First-principles data

Formula  System  Method  Remark  Result
a-HfO$_2$ (6.7 OH/nm²)  C atom (in a molecule with no bond to the surface; bonded to H, 2 C and Ru; one of 8 alike) of intact adsorbed Ru(EtCp)2, areal coverage of 0.84 per square nanometer  HSE06 ΔSCF on r2SCAN+rVV10 geometries  not checked against measurements; one small patch, and a learned potential made the glass  core-level C 1s binding-energy shift (relative to C bonded to H, 2 C and Ru in gaseous Ru(EtCp)2, a mean over 8 such atoms) -0.65 eV
α-cristobalite SiO2(101) with 4.9 single silanols per nm²  C atom (in C7H11HfN; bonded to H, 2 C and Hf; one of 5 alike) of the adsorbed product of the step O-Hf(C5H5)(NMe2)2* + H → O-Hf(C5H5)(NMe2)* + HNMe2 (earlier: HfCp(NMe2)3 binds at O-H and loses NMe2 as HNMe2), coverage 0.61 per nm²  HSE06 ΔSCF on r2SCAN+rVV10 geometries  not checked against measurements; the product may have lower forms  C 1s core-level shift with respect to C bound to H, 2 C and Hf in gas-phase CpHf(NMe2)3 -0.29 eV
hydroxylated alpha-phase Al$_2$O$_3$ (0001) with 15.3 × 10¹⁴ bridging OH groups per cm²  C atom (in C4H13AlNO; bonded to 2 H, N and C) of the adsorbed product of the step O-AlH2(NEtMe2)* + H2O → O-AlH(OH)(NEtMe2)* + H2 (earlier: AlH3(NEtMe2) binds at O-H and loses H as H2), areal coverage of 0.73 per square nanometer  r2SCAN ΔSCF on r2SCAN+rVV10 geometries  not checked against measurements; the product may have lower forms  core-level C 1s binding-energy shift (relative to C bonded to 2 H, N and C in gaseous AlH3(NEtMe2)) -2.02 eV; initial-state part of the C 1s shift (relative to C bonded to 2 H, N and C in gaseous AlH3(NEtMe2)) -1.14 eV; final-state (screening) part of the C 1s shift (relative to C bonded to 2 H, N and C in gaseous AlH3(NEtMe2)) -0.88 eV
half-monolayer (2×1) phase of O in triply coordinated sites on W(110)  C atom (in C6H18HfN3; bonded to 3 H and N; one of 6 alike) of the adsorbed product of the step Hf(NMe2)4 → Hf(NMe2)3* + NMe2*, areal coverage of 0.88 per square nanometer  r2SCAN ΔSCF on r2SCAN+rVV10 geometries  not checked against measurements; the product may have lower forms  core-level C 1s binding-energy shift (relative to C bonded to 3 H and N in gaseous Hf(NMe2)4, a mean over 8 such atoms, after adding the adsorbate-free surface's work function) -0.53 eV; initial-state part of the C 1s shift (relative to C bonded to 3 H and N in gaseous Hf(NMe2)4, a mean over 8 such atoms, after adding the adsorbate-free surface's work function) 1.36 eV; final-state (screening) part of the C 1s shift (relative to C bonded to 3 H and N in gaseous Hf(NMe2)4, a mean over 8 such atoms, after adding the adsorbate-free surface's work function) -1.89 eV